## IGZO (InGaZnO4) in P2/m, aluminum–oxygen complex (Al_Ga–O_i), Ga and Zn ordered in rows, charge +1, spin 1/2, about Cs symmetry, nucleus: O with 1 Zn at 2.00 Å and 3 In at 2.15 to 2.18 Å, 3.77 Å from the atom with the most spin, mean of 2 alike
r2SCAN on HSE06 geometries results
¹⁷O quadrupolar coupling constant CQ: 0.76 MHz
N↑ − N↓ in the atom's Voronoi cell: 0.041 electrons

## amorphous In-Ga-Zn-O (In:Ga:Zn = 5:1:3), O atom (bonded to 3 In and 1 Ga; 3.04 Å from the defect) at interstitial H (charge -1; as a hydroxyl; nearest metals Zn at 2.4 Å, In at 2.6 Å, In at 2.7 Å, In at 2.7 Å and In at 2.8 Å)
DFT (r2SCAN) results
remark: such values missed their lab check; a learned potential made the glass; it may ionize in a larger cell; metals trap two of the electrons, and in HSE06 such forms are almost never as stable as charge +1; the sign means little, as η is near 1
¹⁷O C_Q: -1.62 MHz
quadrupolar asymmetry parameter ηQ: 0.94

## gallium nitride (GaN), calcium–lithium complex (Ca_Ga–Li_Ga), charge -2, Cs symmetry, local vibrational mode: the 2nd highest of 5 found about its light atoms, mainly a stretch of N-Li, in a phonon gap
HSE06 at r2SCAN's lattice results
remark: its lab check passed, but had no case like this; the defect has a further local mode, which wasn't calculated; further local modes may be missing
harmonic wavenumber ν̃: 457 1/cm

## InF3(01-12), reaction In* + 3 F* + 3 HBr(g) → In vacancy + InBr3(g) + 3 HF(g) at a top In atom (originally bonded to 6 F), 1.17 nm² cell
HSE06-D3(BJ)//r2SCAN+rVV10 results
remark: r2SCAN+rVV10 missed its lab check on which materials etch
overall reaction energy per atom removed: 2.06 eV

## Ga–Ru pair (neutral atoms, isolated), lowest electronic state found, classical scattering by the repulsive part of the potential, by centre-of-mass energy
scalar-relativistic MP2 results
remark: not checked against measurements; less sure, as one determinant describes the pair poorly
momentum-transfer cross section at 100 eV: 4.20 Å²

## elementary step TiBr4* + AlCl3* → AlBrCl3* + TiBr3* on the Al-terminated (110) surface of γ-TiAl
harmonic transition-state theory on optB88-vdW//rev-vdW-DF2 results
remark: the same calculation in rev-vdW-DF2 missed its lab check on barriers; close to its periodic image, so may depend on the cell's size; further bonds break past the saddle
200 °C forward rate constant per site at unit coverages, log10(k/s⁻¹): 2.8
300 °C forward rate constant per site at unit coverages, log10(k/s⁻¹): 4.4
400 °C forward rate constant per site at unit coverages, log10(k/s⁻¹): 5.6
log10 of the site-normalized backward rate constant in s⁻¹ at unit coverages, 300 °C: 9.4

## NH3-mediated Si–O bond hydrolysis in Si(OSiH3)2F–OSiH3 (SiO2 cluster model) in water, 3 further explicit waters, etchant at 1 mol/L, an alternative to the lowest path found, associative path
ωB97M-V/SMD//B3LYP-D4 results
remark: this method missed its lab check
largest free energy barrier at 25 °C measured from the reactants or any preceding minimum: 55.7 kJ/mol

## Si(100)-(2×1) slab with one OH at the same end of every dimer in a row and one H at the opposite end, B atom (bonded to 3 Cl, and to O of the surface) of intact adsorbed BCl3, coverage 0.85 per nm²
PBEsol ΔSCF on r2SCAN+rVV10 geometries results
remark: not checked against measurements; at best metastable, as a reacted form is lower
XPS chemical shift of B 1s vs. B bonded to 3 Cl in BCl3(g): -2.37 eV

## O atom loss from gaseous FeOBr2 to form FeBr2
CCSD(T)//ωB97X-D3(BJ) results
remark: not checked against measurements; some of this molecule's thresholds have a large triples correction
bond dissociation energy at 0 K: 2.51 eV

## gaseous As2H4, name: diarsane
ωB97X-D3(BJ) results
Hirshfeld partial charge of each AsH2 moiety: 0.00 e

## SiF3–OSiF3 + H3O⁺(aq) (Si–O acid hydrolysis, SiO2 cluster model), 3 further explicit waters, etchant at 1 mol/L, an alternative to the lowest path found, associative path
ωB97M-V/C-PCM//B3LYP-D4 results
remark: this method missed its lab check; the vibrations don't confirm a saddle; probably too high, as the hydronium must stay beside the bond
largest free energy barrier at 25 °C measured from the reactants or any preceding minimum: 99.5 kJ/mol

## Pd–Hf pair (neutral atoms, isolated), lowest electronic state found, head-on collision, by centre-of-mass energy
scalar-relativistic MP2 results
remark: not checked against measurements; lacks spin-orbit coupling, which matters here; far from CCSD(T), as second order isn't enough
classical turning point at 1 eV: 1.740 Å
classical turning point at 3 eV: 1.685 Å
classical turning point at 10 eV: 1.562 Å

## aqueous species C2H4O2, singlet, protonated at carboxyl O; ligand, in any protonation state: acetate
ωB97M-V/SMD//B3LYP-D4 with no outer waters results
HOMO energy level (E_HOMO): -10.770 eV
lowest unoccupied MO energy (orbital may be spatially diffuse): 0.988 eV
implicit solvation energy: -27.4 kJ/mol
total dipole μ_tot: 2.73 D

## substrate-free HfO2 film 2 cation layers thick, cut parallel to the (001) plane of the monoclinic P21/c crystal, with 2 × (O replaced by 2 F) on each face per 26 Å² cell
r2SCAN+rVV10 results
remark: not checked against measurements
average bond length d_avg in cation layer 1 from the surface (mean of both sides of the slab): 2.082 Å

## a-Si3N4 with 4.3 NH2/nm² and 4.3 NH/nm², etch step (*N)2SiF2 + H2O(g) → (*N)SiF2(OH) + *NH (H2O breaking the Si-N back bond; once the site has reacted with 1 HF; the site also has a dative bond to *NH), at the Si that starts bonded to F at 1.64, F at 1.68, N at 1.86, N at 1.96 and N at 1.97 Å, whose 1.96 Å bond breaks, 1.16 nm² cell
RPBE//r2SCAN+rVV10 results
remark: not checked against measurements; its edge-sharing tetrahedra may be unusually reactive; one patch of a glass that a learned potential made; one site of one small amorphous model; other bonds change too; the surface is metastable, as it has a lower form
ΔE_rxn from isolated reactants to product: -0.63 eV

## AlCl3 adsorption complex on clean Ru(0001), coverage 0.99 per nm², intact
rev-vdW-DF2 results
remark: at best metastable, as a reacted form is lower in r2SCAN+rVV10
d_min(Al_ads-Ru_surf): 2.49 Å

## loss of a neutral Bi atom on electron ionization of gaseous Bi(SH) to leave SH⁺ and 2 free electrons
CCSD(T)//ωB97X-D3(BJ) results
remark: not checked against measurements
thermochemical onset at 0 K: 12.47 eV

## oxygen vacancy with 2 incorporated fluorine atoms near the interface of amorphous Al2O3 on amorphous InGaZn4O7, 1.0 Å into the amorphous InGaZn4O7 from interface 1
DFT (r2SCAN) results
remark: one site in one model; not checked against measurements
binding energy against dissociation into 2 free F atoms (positive = bound), with charge 0 conserved: 9.94 eV

## amorphous In-Ga-Zn-O (In:Ga:Zn = 4:1:1), O atom (bonded to 4 In at 2.12 to 2.30 Å), defect-free, quenched sample 1
HSE06 on r2SCAN geometries results
remark: such values missed their lab check; a learned potential made the glass
¹⁷O C_Q: 1.55 MHz

## adsorbate layer of CN on NbSi2(10-12) with Si termination, 1.53 nm² cell
optB88-vdW//rev-vdW-DF2 results
remark: not checked against measurements; the surface itself rearranges
adlayer formation energy per adsorbate at 10.4 nm⁻², from CH4(g), NH3(g) and H2(g): 2.27 eV

## polar orthorhombic (Pca21) Hf0.5Zr0.5O2 with Y on 6.25% of the cation sites and F on 3.12% of the anion sites, stress-free, one quasi-random Hf15Zr15Y2O62F2 cell, single domain, axis 1 the long one and 3 along the polarization as counted from fluorite
DFT (r2SCAN) results
remark: not checked against measurements
elastic constant C44: 88 GPa
elastic constant C55: 84 GPa
elastic constant C66: 121 GPa

## a free-standing (101) film of 6 cation layers cut from rutile (P42/mnm) SnO2, with 3 HF taken up on each face per 27 Å² cell
r2SCAN+rVV10 results
remark: not checked against measurements
in-plane surface stress τ in the direction of the 4.75 Å cell vector (positive in tension): -0.70 N/m
tension-positive surface stress at right angles to the cell's 4.75 Å side: -0.75 N/m
absolute shear surface stress along the 4.75 Å lattice vector: 0.00 N/m

## gaseous Co(EtCp)2, name: bis(ethylcyclopentadienyl)cobalt
ωB97M-V//ωB97X-D3(BJ) results
cation energy change on optimisation from the neutral molecule's geometry: -0.32 eV
energy change of the anion on relaxation from the neutral geometry: -0.43 eV

## indium zinc oxide (amorphous, 1 In per 5 Zn), Zn atom (bonded to 5 O; 3.58 Å from the defect) at an O vacancy holding one H (charge +1; as H on metal; the missing O was bonded to 4 Zn; nearest metals Zn at 1.8 Å, Zn at 1.8 Å, Zn at 2.4 Å, Zn at 2.9 Å and Zn at 3.1 Å)
DFT (r2SCAN) results
remark: not checked against measurements; a learned potential made the glass; without the cell's charged background, about 0.2 eV higher per unit of positive charge; with the core hole its sign may differ
initial-state Zn 1s core-level shift (CLS) from the mean Zn binding energy in the defect-free film: -0.36 eV
change in the atom's initial-state Zn 1s binding energy on introducing the defect: -0.07 eV